VSnPt$_{2}$Se$_{8}$ in P2/m, bismuth-on-tin substitution, 1 in every 4 substituted
functional: r2SCAN meta-GGA
remark: doubtful: the cells may differ in a second way, such as a distortion that only some of them made, so their differences needn't come from the stated change
average DOS within approximately ±0.4 eV of the Fermi level: 0.308 states/eV per atom
spin polarisation near the Fermi level: 42.88 %
net spin magnetisation per cell: 4.917 Bohr magnetons
largest local magnetic moment (spin contribution): 1.530 Bohr magnetons

Ga$_{2}$In$_{3}$BAsSb$_{5}$ in Pmm2
functional: DFT (PBEsol)
average DOS within approximately ±0.4 eV of the Fermi level: 0.090 states/eV per atom
mixing energy relative to Ga$_{2}$B$_{4}$AsSb$_{5}$ and Ga$_{2}$In$_{4}$AsSb$_{5}$ in the Pmm2 structure: 58.91 meV atom⁻¹

Ca$_{4}$Sc$_{4}$AlZn$_{15}$ in R3m
functional: HISS
remark: doubtful: the average over energy may be far from the value at the Fermi level itself, and can even change the other way
average DOS within approximately ±0.4 eV of the Fermi level: 0.362 states/eV per atom

Y$_{2}$Ni$_{3}$TiGe$_{4}$ in C222, silicon-on-germanium substitution (site 1 of 3), 1 in every 12 substituted
functional: DFT-LDA
average DOS within approximately ±0.4 eV of the Fermi level: 0.518 states/eV per atom

Nb$_{5}$Te$_{4}$ in I4/m, phosphorus-on-tellurium substitution, 1 in every 12 substituted
functional: DFT (PBEsol)
average DOS within approximately ±0.4 eV of the Fermi level: 0.599 states/eV per atom

Y$_{2}$Cu$_{2}$Te in P$\bar{6}$m2, iron-on-copper substitution (site 2 of 2), 1 in every 12 substituted
functional: HSE06 hybrid DFT
average DOS within approximately ±0.4 eV of the Fermi level: 0.507 states/eV per atom
spin polarisation near the Fermi level: -0.77 %
net spin magnetisation per cell: 0.138 Bohr magnetons
largest local magnetic moment (spin contribution): 2.949 Bohr magnetons

Ta$_{3}$W$_{2}$N$_{5}$ in P$\bar{6}$m2, neutral antisite tantalum on the tungsten sublattice, 40 atoms per supercell
functional: r2SCAN meta-GGA
average DOS within approximately ±0.4 eV of the Fermi level: 0.324 states/eV per atom

ZrPtSe$_{2}$Te$_{2}$ in P$\bar{3}$m1
functional: r2SCAN meta-GGA
average DOS within approximately ±0.4 eV of the Fermi level: 0.285 states/eV per atom

Si$_{5}$C in Cmc2$_{1}$, neutral fluorine interstitial, 60 atoms per supercell
functional: DFT (PBEsol)
average DOS within approximately ±0.4 eV of the Fermi level: 0.106 states/eV per atom

Pd$_{5}$Al$_{6}$ in C2/m
functional: HSE06 hybrid DFT
average DOS within approximately ±0.4 eV of the Fermi level: 0.259 states/eV per atom

PtPd$_{6}$Ag in P4/mmm, neutral palladium vacancy defect (next to 2 Ag, 8 Pd and 2 Pt), 32 atoms per supercell
functional: DFT (PBEsol)
average DOS within approximately ±0.4 eV of the Fermi level: 1.476 states/eV per atom

CaCu$_{4}$Si$_{3}$ in P4/mmm, neutral silicon vacancy defect (5-fold site), 32 atoms per supercell
functional: r²SCAN+D3(BJ)
average DOS within approximately ±0.4 eV of the Fermi level: 0.338 states/eV per atom

NbNi$_{9}$Cu$_{2}$ in P4/mmm, vanadium-on-niobium substitution, 1 in every 4 substituted
functional: optPBE-vdW
average DOS within approximately ±0.4 eV of the Fermi level: 1.173 states/eV per atom
spin polarisation near the Fermi level: -31.30 %
net spin magnetisation per cell: 10.26 Bohr magnetons
largest local magnetic moment (spin contribution): 0.516 Bohr magnetons

Ba$_{4}$SbS$_{2}$ in P2$_{1}$/m, neutral barium self-interstitial, 28 atoms per supercell
functional: DFT-LDA
average DOS within approximately ±0.4 eV of the Fermi level: 0.539 states/eV per atom

NiAs-type SnCu in P6$_{3}$/mmc, indium-on-tin substitution, with 6.25% indium
functional: HSE06 hybrid DFT
average DOS within approximately ±0.4 eV of the Fermi level: 0.244 states/eV per atom

rocksalt TiN in Fm$\bar{3}$m, palladium-on-titanium substitution, with 6.25% palladium
functional: HSE03
average DOS within approximately ±0.4 eV of the Fermi level: 0.382 states/eV per atom

Si$_{11}$C in P$\bar{4}$m2, neutral silicon vacancy defect (site 5 of 6), 48 atoms per supercell
functional: optB86b-vdW
average DOS within approximately ±0.4 eV of the Fermi level: 0.136 states/eV per atom

TaNi in P4/mmm, neutral boron interstitial, 32 atoms per supercell
functional: r2SCAN meta-GGA
average DOS within approximately ±0.4 eV of the Fermi level: 0.847 states/eV per atom

4H(a)-TaSe$_{2}$
functional: rev-vdW-DF2
average DOS within approximately ±0.4 eV of the Fermi level: 0.670 states/eV per atom

Ba2CoNiGa4 in P-1
functional: DFT-LDA
average DOS within approximately ±0.4 eV of the Fermi level: 0.691 states/eV per atom

Ba$_{6}$NO$_{3}$F$_{2}$ in C2/m, neutral oxygen vacancy defect (site 1 of 2), 36 atoms per supercell
functional: r2SCAN meta-GGA
average DOS within approximately ±0.4 eV of the Fermi level: 0.260 states/eV per atom

LaScTiIr$_{2}$ in I$\bar{4}$m2
functional: mTASK
average DOS within approximately ±0.4 eV of the Fermi level: 0.794 states/eV per atom

TiRh2Ni in P4/mmm
functional: BEEF-vdW
average DOS within approximately ±0.4 eV of the Fermi level: 0.952 states/eV per atom

Hf$_{3}$Mo$_{2}$Pd in Cmmm, neutral hafnium vacancy defect (14-fold site), 24 atoms per supercell
functional: HSEsol
average DOS within approximately ±0.4 eV of the Fermi level: 0.665 states/eV per atom

MgPd$_{4}$In$_{3}$ in I4/mmm, zinc-on-magnesium substitution, 1 in every 4 substituted
functional: r2SCAN meta-GGA
average DOS within approximately ±0.4 eV of the Fermi level: 0.326 states/eV per atom

TaW$_{3}$N$_{4}$ in P$\bar{6}$m2, carbon-on-nitrogen substitution (next to 3 Ta and 3 W), 1 in every 16 substituted
functional: r²SCAN+rVV10
average DOS within approximately ±0.4 eV of the Fermi level: 0.410 states/eV per atom

V$_{3}$Co$_{13}$ in Amm2, neutral antisite cobalt on the vanadium sublattice (next to 10 Co and 2 V), 32 atoms per supercell
functional: r2SCAN meta-GGA
remark: doubtful
average DOS within approximately ±0.4 eV of the Fermi level: 0.869 states/eV per atom
spin polarisation near the Fermi level: -50.24 %
net spin magnetisation per cell: 38.36 Bohr magnetons
largest local magnetic moment (spin contribution): 2.029 Bohr magnetons

Sc$_{3}$In$_{5}$ in Cmmm
functional: rev-vdW-DF2
average DOS within approximately ±0.4 eV of the Fermi level: 0.650 states/eV per atom

BaPd$_{2}$Sb$_{2}$ in P4/nmm, bismuth-on-antimony substitution (4-fold site), 1 in every 12 substituted
functional: HSE06 hybrid DFT
average DOS within approximately ±0.4 eV of the Fermi level: 0.429 states/eV per atom

Mo$_{6}$BiSe$_{8}$ in R$\bar{3}$, phosphorus-on-selenium substitution (4-fold site), 1 in every 16 substituted
functional: r2SCAN meta-GGA
remark: doubtful: the cells may differ in a second way, such as a distortion that only some of them made, so their differences needn't come from the stated change
average DOS within approximately ±0.4 eV of the Fermi level: 0.415 states/eV per atom

Hf$_{4}$MoC$_{5}$ in R$\bar{3}$m
functional: SOGGA11
remark: doubtful: the cell's symmetry or starting geometry may have kept it from a lower structure
average DOS within approximately ±0.4 eV of the Fermi level: 0.205 states/eV per atom

CsRb$_{3}$K$_{2}$As$_{2}$ in P3m1, strontium-on-cesium substitution, 1 in every 4 substituted
functional: DFT (PBEsol)
average DOS within approximately ±0.4 eV of the Fermi level: 0.182 states/eV per atom